{"formula": "gaseous GeH(NMe2)2", "case": "name: bis(dimethylamido)hydridogermanium", "xc": "binary-encounter-Bethe (BEB) theory on G0W0 levels//ωB97X-D3(BJ)", "remark": "not checked against measurements", "σ_ion (total, electron impact, 8 eV) [Å²]": 0.162, "σ_ion (total, electron impact, 10 eV) [Å²]": 0.873, "σ_ion (total, electron impact, 12 eV) [Å²]": 1.84, "σ_ion (total, electron impact, 15 eV) [Å²]": 3.98, "σ_ion (total, electron impact, 20 eV) [Å²]": 8.78, "σ_ion (total, electron impact, 30 eV) [Å²]": 15.6}
{"formula": "single Sb atom adsorbed on Si(111) with a monolayer of F (one atop each top-layer Si atom)", "xc": "rev-vdW-DF2", "remark": "the same calculation in r2SCAN+rVV10 missed its lab check on barriers; the adatom is metastable, as it's lower once it enters or rearranges the surface; an idealized termination", "hopping barrier along the easiest diffusion direction [eV]": 0.012}
{"formula": "first transition state in the aqueous cleavage of the Si-O bond of Si(CH2Cl)(CH3)2-OSiH3 (a cluster model of a silylated oxide or low-k film) by HF2⁻", "case": "3 further explicit waters, etchant at 1 mol/L, associative path; at this point: Si-F forms and 2 H transfers", "xc": "B3LYP-D4/C-PCM", "Si–O(leaving group) distance [angstrom]": 1.739, "imaginary frequency magnitude [cm-1]": 93, "bond-forming Si–F distance [angstrom]": 2.270, "angle θ between the incipient bond and the bond to the leaving group (LG) [degrees]": 174}
{"formula": "fluorine substituting for oxygen in amorphous InGaZnO4 generated with a cooling rate of 270 K/ps", "case": "at an O site with original Zn–O bonds of 1.87 and 1.98 Å and In–O bonds of 2.08 and 2.22 Å", "xc": "HSE06 (relaxed in HSE06)", "remark": "a learned potential made the glass; not checked against measurements; one site in one model", "reaction energy for filling the oxygen vacancy with ½F2 (charge state 0 → +1, Fermi level at the CBM, negative if favorable) [eV]": -4.84, "reaction energy for filling the oxygen vacancy with ½F2 (charge state +2 → +1, Fermi level at the CBM, negative if favorable) [eV]": -5.59}
{"formula": "product complex of the gas-phase protolysis Ni(CH2CHCH2)Cp + HBr → NiCpBr + CH3CHCH2", "case": "singlet state", "xc": "ωB97X-D3(BJ)", "S − S(separated reactants) at 298 K and 1 bar [J/(mol K)]": -137.0, "total Hirshfeld charge of the reactant 1 fragment [e]": 0.26}
{"formula": "TiN(111), with a full layer of NH in the places of the next N", "case": "reaction N-H* + AlMe2(OiPr) → N-AlMe(OiPr)* + CH4 (first ligand exchange), 0.93 nm² cell", "xc": "r²SCAN+rVV10", "zero-point correction to E_a from the adsorbed state [eV]": -0.08, "ZPE correction to the transition state energy, referenced to the separated reactants [eV]": -0.05, "zero-point correction to E_ads before reaction [eV]": 0.02, "change in the reaction energy on including ZPE, for separated reactants going to separated products [eV]": 0.02}
{"formula": "carbon interstitial close to the amorphous HfO2/amorphous In3GaZn2O8 interface", "case": "0.9 Å into the amorphous In3GaZn2O8 from interface 2, bonded to 3 O at charge +4, bonded to 1 In + 2 O at charge +2", "xc": "TASK", "remark": "one site in one model; one charge is only metastable; the glass itself may hold the carrier; includes a wider rearrangement of the stack; not converged with the cell's size; its depth differs with its charge; the same calculation in HSE06 missed its lab check", "ε(+4/+2) − E_VBM, a-In3GaZn2O8 [eV]": 2.55}
{"formula": "monoclinic ZrO2", "case": "N–Ti complex (N_O–Ti_Zr), charge +2, spin 1/2, on the O site with 3 Zr at a mean 2.09 Å, about C1 symmetry, nucleus: Zr with 7 O at 2.07 to 2.28 Å, 3.12 Å from the atom with the most spin", "xc": "DD-PBE0 on HSE06 geometries", "Voronoi atomic spin population ρ [electrons]": 0.007}
{"formula": "(2×2)-O_fcc/Ir(111) at θ_O = 0.25", "case": "Br atom (bonded to 3 Ir of the surface; Br-surface Ir 2.54 to 2.80 Å) of reacted SiBr4 (split into Br2Si (on Ir and O) and 2 × Br (on Ir)), adsorbed at an areal density of 0.98/nm²", "xc": "r²SCAN ΔSCF on r²SCAN+rVV10 geometries", "remark": "not checked against measurements; other products may be lower", "ΔBE(Br 3d5/2) vs. Br bonded to Si in SiBr4(g) (adsorbate-free surface work function Φ added) [eV]": -2.36, "Br 3d5/2 BE shift, initial-state part (adsorbate-free surface WF added, reference: Br bonded to Si in gas-phase SiBr4) [eV]": 0.99, "electronic relaxation part of the work-function-corrected bromine 3d5/2 XPS shift vs. Br attached to Si in SiBr4 vapour (Φ of the adsorbate-free surface added) [eV]": -3.35}
{"formula": "layered hexagonal GaN alloyed with Li and Zr (12.5% and 25% of the cation sublattice, respectively), flat layers imposed", "case": "zero pressure, one Ga30Zr12Li6N48 SQS", "xc": "PBEsol", "remark": "not checked against measurements", "cell parameter a [angstrom]": 3.457, "lattice constant c [angstrom]": 4.597}
{"formula": "bare Ti(0001)", "case": "C atom (in C5H7O; bonded to 2 C, and to 3 Ti of the surface) of reacted acetylacetone (enol) (split into C5H7O (on Ti), O (on Ti) and H (on Ti)), coverage 0.84 per nm²", "xc": "RPBE ΔSCF on r²SCAN+rVV10 geometries", "remark": "not checked against measurements; other products may be lower", "core-level C 1s binding-energy shift (relative to C bonded to O and 2 C in gaseous Hacac, 1.25, 1.43 and 1.50 Å from its heavy neighbours, after adding the adsorbate-free surface's work function) [eV]": -4.70}
{"formula": "Mo(110)/w-Al0.67Sc0.33N(0001)/Mo(110) capacitor in short circuit", "case": "8 cation planes thick, ordered alloy with zigzag chains of the rarer cation, bcc Mo strained to fit the film, abrupt single-domain model, with 1/3 N removed for each outermost cation at its top interface, polarized toward the top interface, planes counted from the interface that the polarization points away from", "xc": "r²SCAN+rVV10", "remark": "not checked against measurements", "LDOS at E_F (cation plane 1) [per eV per cation]": 0.042, "LDOS at E_F (cation plane 2) [per eV per cation]": 0.0047, "LDOS at E_F (cation plane 3) [per eV per cation]": 0.00062, "LDOS at E_F (cation plane 4) [per eV per cation]": 0.00014, "LDOS at E_F (cation plane 5) [per eV per cation]": 0.00044, "LDOS at E_F (cation plane 6) [per eV per cation]": 0.0036}